DFT results

With PW91, we obtain for PbSi3Ge4 (P-4m2) a volume of 24.6 Å³ per atom.